Calculated properties

Ca₄Pd₂Al₃ in No. 12 by DFT-r2SCAN => Bader volume averaged over Ca sites 17.2 Å^3, Bader volume averaged over Pd sites 34.9 Å^3, Bader volume averaged over Al sites 27.4 Å^3
Sc₆NiAl₂ in No. 189 by DFT-r2SCAN => Bader volume averaged over Sc sites 14.3 Å^3, Bader volume averaged over Ni sites 31.6 Å^3, Bader volume averaged over Al sites 35.9 Å^3
Fr₂RbScF₆ in No. 225 by DFT-r2SCAN => Bader volume averaged over Fr sites 39.7 Å^3, Bader volume averaged over Rb sites 23.8 Å^3, Bader volume averaged over Sc sites 8.0 Å^3, Bader volume averaged over F sites 16.5 Å^3
CuFe₃(PO₄)₄ in No. 6 by r2SCAN+U => Bader volume averaged over Cu sites 8.4 Å^3, Bader volume averaged over Fe sites 7.8 Å^3, Bader volume averaged over P sites 2.8 Å^3, Bader volume averaged over O sites 14.2 Å^3
Sr₃OSe₂ in No. 15 by r2SCAN+rVV10 => Bader volume averaged over Sr sites 19.7 Å^3, Bader volume averaged over O sites 18.6 Å^3, Bader volume averaged over Se sites 43.4 Å^3
Ti6TaNb2 in Ibam by DFT-r2SCAN => Bader volume averaged over Ti sites 13.7 Å^3, Bader volume averaged over Ta sites 30.4 Å^3, Bader volume averaged over Nb sites 23.5 Å^3
NbVPt₂ in No. 65 by DFT-r2SCAN => Bader volume averaged over Nb sites 12.9 Å^3, Bader volume averaged over V sites 10.4 Å^3, Bader volume averaged over Pt sites 19.1 Å^3
PtAuTe4 in C2/m by r2SCAN+rVV10 => Bader volume averaged over Pt sites 21.1 Å^3, Bader volume averaged over Au sites 22.7 Å^3, Bader volume averaged over Te sites 27.3 Å^3
TiMnCu₄In₂ in No. 123 by DFT-r2SCAN => Bader volume averaged over Ti sites 10.9 Å^3, Bader volume averaged over Mn sites 12.6 Å^3, Bader volume averaged over Cu sites 14.9 Å^3, Bader volume averaged over In sites 17.8 Å^3
GaMo4Te8 in F-43m by r2SCAN+rVV10 => Bader volume averaged over Ga sites 17.8 Å^3, Bader volume averaged over Mo sites 16.2 Å^3, Bader volume averaged over Te sites 30.4 Å^3
PaSi₂ in No. 191 by DFT-r2SCAN => Bader volume averaged over Pa sites 20.6 Å^3, Bader volume averaged over Si sites 17.3 Å^3
TlAg₂LaCl₆ in No. 146 by r2SCAN+rVV10 => Bader volume averaged over Tl sites 32.3 Å^3, Bader volume averaged over Ag sites 19.4 Å^3, Bader volume averaged over La sites 21.5 Å^3, Bader volume averaged over Cl sites 30.8 Å^3